[PET-OMat-S+D3(BJ) (machine-learned potential)] monoclinic ordered AlAs0.6Sb0.4 in Cm, (010) face, 8.3-Å-thick slab: surface energy σ = 0.83 J/m²
[DFT-PBEsol] triclinic Ga6N2PAs3 in P1, C-on-N substitution (site 2 of 2), site fraction 1/4: substitution energy = 1.57 eV
[DFT-r2SCAN] tetragonal Al4NiCoIr2 in P4/mmm: lattice constant a = 4.180 angstrom, lattice constant c = 5.823 angstrom
[DFT-r2SCAN] tetragonal TlAuS2 in P4/mbm, (100) face, 7.4-Å-thick slab: calculated band gap = 0.62 eV
[DFT-HSE06] orthorhombic Al3PAs2 in Cmc21, (010) face, 10.3-Å-thick slab: E_vac − E_VBM = 5.94 eV
[DFT-PBEsol] monoclinic ordered K0.75Na0.25CuS in C2/m: m_h* (harmonic average over directions) = 0.210 mₑ, alloy formation enthalpy from the P63/mmc parent compounds KCuS and NaCuS = 9.455 meV/atom
[HSE12s] tetragonal PdMgSrGe2 in I-4m2: density of states N(E) averaged over approximately E_F ± 0.2 eV = 0.268 states/eV per atom
[DFT-HSE06] AlMn2B2 MAB phase in Cmmm, Pd-on-Al substitution, site fraction 1/5: density of states N(E) averaged over approximately E_F ± 0.4 eV = 0.189 states/eV per atom, spin polarisation near the Fermi level = -8.32 %, total spin magnetic moment of the cell = 32.42 Bohr magnetons, largest atomic spin magnetic moment = 3.455 Bohr magnetons
[DFT-r2SCAN] rhombohedral TiWHf2C4 in R3m, (11-20) face, 6.3-Å-thick slab: calculated band gap = 0.00 eV
[DFT-HSE06] orthorhombic AgMg2Sr in Cmcm, (001) face, 16.9-Å-thick slab: density of states N(E) averaged over approximately E_F ± 0.2 eV = 0.416 states/eV per atom
[AK13] Ga4Al4AsSb7 in P1, neutral Al vacancy (site 3 of 4), 32-atom cell: calculated widest DOS gap near the Fermi level E_F = 0.778 eV, calculated energy of the lowest unoccupied state relative to the highest occupied state = 0.000 eV
[DFT-HSE06] orthorhombic ZnBeSe2 in Pmn21, (100) face, 9.5-Å-thick slab: calculated band gap = 3.32 eV
[MGGAC] Ga2Al3 in R-3m, (10-11) surface, 5.0 Å film: work function = 3.92 eV
[PBE0] cubic PtTe2 in Pa-3, neutral Pt monovacancy, periodic cell with 24 atoms: calculated energy of the lowest unoccupied state relative to the highest occupied state = 0.000 eV
[DFT-HSE06] AlF3 in Pm-3m, Ge substituting for Al, 1 in 16: lattice constant a = 3.626 angstrom, average nearest-neighbor distance at the 6-coordinate dopant site = 1.929 angstrom, per-atom volume change ΔV/V_0 = 2.091 %
[r2SCAN+rVV10] MoVSeTe3 in C2/m, sheet, 2 layers: density of states N(E) averaged over approximately E_F ± 0.2 eV = 0.608 states/eV per atom